DFT results

the elementary step Hf(HN(CH3)2)(NH)* ⟶ Hf(NH)* + HN(CH3)2* on Hf/N-terminated HfN(100) was studied in RPBE//rev-vdW-DF2 (remark: this method puts whole depositions too far uphill; the program warned about an electronic state), where its ΔrE for separately adsorbed species equals 0.44 eV.
The mean line of the regular O atoms inside the amorphous Al2O3 in a stack of Al2O3/Al0.25Ga0.75N(0001) stack was studied in PBEsol ΔSCF on HSE06 geometries (remark: one small model of the interface; the glass has partly ordered), where its binding energy Eb of oxygen 1s electrons from the top of the Al0.25Ga0.75N valence band, anchored to one experimental line equals 529.88 eV.
Within DFT-HSE06, Sb incorporated on the Pb sublattice in tetragonal PbTiO3 (remark: this charge state isn't settled) is found to have a nearest-neighbor Sb-O distance (charge state +3) of 2.02 Å, an off-center displacement of Sb (charge state +3) of 0.39 Å, a nearest-neighbor Sb-O distance (charge state +1) of 2.11 Å, an off-center displacement of Sb (charge state +1) of 0.36 Å, a nearest-neighbor Sb-O distance (charge state 0) of 2.09 Å and an off-center displacement of Sb (charge state 0) of 0.39 Å.
Within RPBE, the silicon vacancy on the Si/Ti-terminated (001) face of TiSi in the FeB structure (non-reconstructed surface, lowest-γ termination) (remark: not checked against measurements; uses lower magnetic states in which it wasn't relaxed; this ideal face wouldn't be stable in equilibrium) is found to have an effective energy of formation at 300 °C with respect to the bulk stoichiometric crystal of 1.35 eV.
Within harmonic transition-state theory on optB88-vdW//rev-vdW-DF2, isomerization of the cyclic adsorbate cyclo[C(CC)CCCHCHCH]* to ring-opened CCHCHCHC(C)CC* on Mo(321) (remark: the same calculation in rev-vdW-DF2 missed its lab check on barriers) is found to have a log10(kf/s⁻¹) at 200 °C of 4.0, a log10(kf/s⁻¹) at 300 °C of 5.7, a log10(kf/s⁻¹) at 400 °C of 6.9 and a log10 of the reverse rate coefficient in s⁻¹ at 300 °C of 6.7.
Within r²SCAN+rVV10, the band of the symmetric C-H stretch of CH2 bonded to two C (mixed with the symmetric C-H stretch of CH3 bonded to O; one mode per cell) at the reacting site after the step O-H* + Si(nPr)(OMe)3 → O-Si(nPr)(OMe)2* + MeOH on amorphous SiO2 with 4.1 OH per nm² (1.5 nm² cell) (remark: such values missed their lab check in r2SCAN+rVV10; one small patch, and a learned potential made the glass; the product may have lower forms) is found to have a harmonic normal-mode frequency of 3010 cm^-1, an anharmonic wavenumber ν̃_anh (Morse approximation) of 2880 cm^-1 and a vibrational wavenumber in the harmonic approximation with hydrogen exchanged for deuterium of 2190 cm^-1.
Within r²SCAN-D4//ωB97X-D3(BJ), the gas-phase dissociative ionization e⁻ + Ru(CO)5 → Ru(CO)4⁺ + CO + 2 e⁻ (remark: not checked against measurements) is found to have an Eth (thermochemical, 0 K) of 9.21 eV.
the gas-phase reaction In(OMe)3 → InH(OMe)2 + HCHO was studied in transition-state theory on ωB97M(2)//PBE0-D3(BJ) (remark: not checked against measurements), where its log10[k∞(200 °C)/s⁻¹] equals -2.8, its log10[k∞(300 °C)/s⁻¹] equals 0.0 and its log10[k∞(400 °C)/s⁻¹] equals 2.0.
CH3NCH2* → CH3NCH* + H* on Ir(111) was studied in optB88-vdW//rev-vdW-DF2 (remark: not checked against measurements), where its ΔrE for separately adsorbed species equals -0.27 eV.
The reaction SiH3CH3(g) → SiH3* + CH3* (dissociative adsorption; SiH3 goes to the Ge atom and CH3 to the Si atom) at the two atoms of one dimer (bare Si and bare Ge) on Si(001)-(2×1):H surface, apart from the reacting sites (slab model with a 2.36 nm² lateral cell) was studied in ωB97M-V//r²SCAN+rVV10 with a CCSD(T) cluster correction (remark: r2SCAN+rVV10 missed its lab check on barriers), where its activation energy from the adsorbed state equals 1.46 eV, its TS energy vs. separated reactants equals 0.91 eV, its energy barrier of the reverse step equals 3.20 eV and its maximum uphill energy along the reaction pathway, from any state to any later one equals 1.46 eV.
the gas-phase silylation Cu(acac)2 + Si2H6 → Cu(SiH3)(acac) + SiH3OC(CH3)(CHC(CH3)(O)) (acac: acetylacetonate) was studied in PW6B95-D3(BJ)//ωB97X-D3(BJ) (remark: not checked against measurements), where its enthalpy change of the reaction at 298 K equals 81.6 kJ/mol.
Within r²SCAN+rVV10, an inhibitor layer of methanesulfonic acid (bound by MeSO3H + NH2* → CH3SO3* + NH3) on amorphous Si3N4 film surface with NH2 and NH site densities of 4.3 and 4.3 nm⁻², respectively (1.16 nm² of surface per supercell) (remark: this method missed its lab check on layers' densities and losses; one patch of a glass that a learned potential made; the slab has a lower form) is found to have a θ_sat, until sites run out or further molecules gain over 0.8 eV less than the first of 3.4 molecules per nm².